Simulation summary

AsTe2 (C2/m), Br substituting for Te (3-fold site), 1 in 24 by optPBE-vdW => theoretical gap between filled and empty levels 0.000 eV
hexagonal Fr3As (P63/mmc), neutral oxygen interstitial (O_i), pure-element reservoirs, 24-atom supercell by r²SCAN+D4 => defect formation energy -1.79 eV
LaYCo2 (Amm2), neutral Co interstitial, 28-atom cell, from the pure elements by MACE-MPA-0 (machine-learned potential) => defect formation energy 0.89 eV
pyrite-type magnesium ditelluride, (110) face, 5.0 Å thick film by r²SCAN => ionization energy 5.22 eV
rhombohedral AlGa2BAs4 (R3m) by PBEsol => shear modulus (Hill average) 46.54 GPa, Young's modulus (Hill average) 116.7 GPa, elastic constant C11 140.0 GPa, elastic constant C12 47.43 GPa, elastic constant C13 40.16 GPa, elastic constant C33 177.6 GPa
HgZn2S2Te (P3m1) by r²SCANh+SOC (remark: doubtful: the k-mesh, or the interpolation on it, may be too coarse) => theoretical widest gap near the Fermi level 0.337 eV, theoretical gap between filled and empty levels 0.337 eV
Sc4SiPS2 (I-4m2), (100) surface, 10.5 Å film by HSE06 (remark: doubtful: it includes the strain energy of another functional's geometry) => surface energy 0.74 J/m2
orthorhombic zinc oxide (ZnO) (Pnma), (100) face, 8.5 Å thick film by HSE06 => electron affinity 3.86 eV; vs experiment: ZnO (wurtzite, P63mc): electron affinity 4.57 eV (298 K)
Cs2SiH6 (Fm-3m) by HSE06 => lattice constant a 8.543 Å, density 3.195 g/cm³, mean distance to the nearest neighbour 1.932 Å, shortest distance between two atoms 1.608 Å
orthorhombic In2Pd (Fddd), (010) face, 7.4 Å thick film by r²SCAN => mean distance to the nearest neighbour 2.717 Å, distance between the film's outermost nuclei 6.733 Å, shortest distance between two atoms 2.644 Å
Mo4S7Se (P3m1), neutral Mo vacancy (site 4 of 4), 36-atom cell, from the pure elements by rev-vdW-DF2 => defect formation energy 6.73 eV
Co12Ni3Pd (P-6m2) by EAM (force field) => elastic Debye temperature 396.5 K